Computed values

The Si PKA in SiC (space group P6<sub>3</sub>mc, no. 186) (4H stacking, 192-atom box at 0 K, single recoil event with 24.8 eV transferred to an atom bound to 4 carbon atoms on one of the crystallographically distinct sites, knock-on direction tilted about 3° from [10-10] and 17° from aiming at a bonded neighbour, with the C atom 1.8 Å ahead lying 0.5 Å off the recoil line) was studied in PBEsol on r²SCAN geometries (remark: not checked against measurements), where its potential energy over the perfect crystal's (at the trajectory's highest frame) equals 19.83 eV.
The O PKA in aluminum oxide Al<sub>2</sub>O<sub>3</sub> (corundum-type, single 35.7 eV recoil event in a cell of 190 atoms at 0 K, primary knock-on atom bonded to 4 Al, launched ~3° from directly away from one bonded neighbour and 45° from directly towards another, 60° from [0001], aimed to miss the O atom 4.5 Å ahead by 1.0 Å) was studied in r²SCAN molecular dynamics, where its potential energy over the perfect crystal's (at 314.44 fs) equals 17.89 eV.
Within r²SCAN molecular dynamics, the O PKA in Si<sub>2</sub>N<sub>2</sub>O (sinoite lattice with c < b < a, 2-fold Si-coordinated site, cell size 200 atoms, temperature 0 K, [-0.25 0.08 -1] knock-on, 75° off the vector to a bonded neighbour, Si atom 4.8 Å ahead with a lateral offset of 0.5 Å, one simulation with 10.9 eV transferred to the struck atom) is found to have a potential energy over the perfect crystal's (at 2.94 fs) of 0.68 eV, a potential energy over the perfect crystal's (at 3.92 fs) of 1.09 eV, a potential energy over the perfect crystal's (at 5.91 fs) of 2.00 eV, a potential energy over the perfect crystal's (at 9.01 fs) of 3.53 eV, a potential energy over the perfect crystal's (at 12.38 fs) of 5.17 eV and a potential energy over the perfect crystal's (at 19.06 fs) of 7.56 eV.
A recoiling Ge atom in Ge (space group Fd-3m) (bonded to 4 Ge, 144-atom cell at 0 K, kicked along [-1 -0.32 -0.49], 54° from pointing at a bonded neighbour, on a line that passes 0.6 Å from the Ge atom 4.7 Å ahead, one trajectory after a recoil of 14.3 eV) was studied in r2SCAN (remark: not checked against measurements), where its potential energy over the perfect crystal's (at the trajectory's highest frame) equals 12.05 eV.
The Ge PKA in ordered Si<sub>0.5</sub>Ge<sub>0.5</sub> (space group F-43m, no. 216) (E<sub>PKA</sub> = 22.6 eV, one run, T = 0 K, 144 atoms, CN = 4 (Si), initial velocity along [-0.2 -1 -0.57], 29° off the PKA→bonded neighbor vector, impact parameter b = 1.2 Å to Si 2.1 Å ahead) was studied in r²SCAN molecular dynamics, where its potential energy over the perfect crystal's (at 5.69 fs) equals 1.40 eV, its potential energy over the perfect crystal's (at 8.73 fs) equals 3.28 eV, its potential energy over the perfect crystal's (at 11.95 fs) equals 5.30 eV, its potential energy over the perfect crystal's (at 17.38 fs) equals 5.93 eV, its potential energy over the perfect crystal's (at 26.29 fs) equals 6.16 eV and its potential energy over the perfect crystal's (at 40.17 fs) equals 9.13 eV.
The Si PKA in Si (space group Fd-3m, no. 227) (single 15.7 eV recoil event, 4 Si nearest neighbours, 144-atom supercell at 0 K, initial velocity ~3° from [221] and 19° from the vector to one of those neighbours, aimed to miss the Si atom 2.2 Å ahead by 0.8 Å) was studied in r2SCAN (remark: not checked against measurements), where its potential energy over the perfect crystal's (at the trajectory's highest frame) equals 13.69 eV.
A recoiling Al atom in AlN (space group P63mc) (wurtzite structure, bonded to 4 N, 192-atom cell at 0 K, kicked along [-0.7 1 -0.3 0.12], 50° from pointing at a bonded neighbour, on a line that passes 0.8 Å from the Al atom 3.0 Å ahead, one trajectory after a recoil of 39.1 eV) was studied in PBEsol on r²SCAN geometries (remark: not checked against measurements), where its potential energy over the perfect crystal's (at the trajectory's highest frame) equals 27.61 eV.
A recoiling O atom in HfO2 (monoclinic baddeleyite structure, axes a < b < c, β = 99°, bonded to 3 Hf, 192-atom cell at 0 K, kicked about 3° off the line of one of its bonds, away from that neighbour, 33° from pointing at a bonded neighbour, 112° from the c axis, on a line that passes 1.0 Å from the O atom 2.3 Å ahead, one trajectory after a recoil of 29.7 eV) was studied in r2SCAN (remark: not checked against measurements), where its potential energy over the perfect crystal's (at the trajectory's highest frame) equals 21.47 eV.
Within HSE06 on r²SCAN geometries, the As PKA in gallium arsenide GaAs (space group F-43m, no. 216) (E<sub>PKA</sub> = 22.6 eV, one run, T = 0 K, 144 atoms, CN = 4 (Ga), initial velocity along [-0.2 -1 -0.57], 29° off the PKA→bonded neighbor vector, impact parameter b = 1.2 Å to Ga 2.1 Å ahead) (remark: not checked against measurements) is found to have a potential energy over the perfect crystal's (at the trajectory's highest frame) of 18.90 eV.
Within PBEsol on r²SCAN geometries, the O PKA in SiO<sub>2</sub> (α-quartz prototype, PKA CN = 2 (Si), N = 180 atoms, T = 0 K, v<sub>0</sub> along [0.1 0.09 -0.19 1], 54° to a PKA→neighbor bond, impact parameter b = 1.3 Å for Si 1.0 Å downrange, E<sub>PKA</sub> = 15.7 eV, single run) (remark: not checked against measurements) is found to have a potential energy over the perfect crystal's (at the trajectory's highest frame) of 11.94 eV.
Within r²SCAN molecular dynamics, the O PKA in magnesium oxide MgO (space group Fm-3m, no. 225) (struck atom bonded to 6 Mg, 20.6 eV transferred, single event, 184 atoms per cell, 0 K, initial momentum ~3° off [110] and 44° off the direction to a bonded atom, O lying 3.0 Å downrange at a lateral offset of 0.2 Å) is found to have a potential energy over the perfect crystal's (at 2.87 fs) of 1.36 eV, a potential energy over the perfect crystal's (at 3.61 fs) of 2.18 eV, a potential energy over the perfect crystal's (at 5.95 fs) of 5.78 eV, a potential energy over the perfect crystal's (at 8.65 fs) of 9.83 eV, a potential energy over the perfect crystal's (at 13.38 fs) of 11.48 eV and a potential energy over the perfect crystal's (at 18.23 fs) of 11.47 eV.
A recoiling N atom in Si3N4 (β-Si3N4 structure, off the threefold axes, bonded to 3 Si, 182-atom cell at 0 K, kicked along [-0.5 1 -0.5 -0.02], 62° from pointing at a bonded neighbour, on a line that passes 0.0 Å from the N atom 4.8 Å ahead, one trajectory after a recoil of 29.7 eV) was studied in r2SCAN (remark: not checked against measurements), where its potential energy over the perfect crystal's (at the trajectory's highest frame) equals 24.72 eV.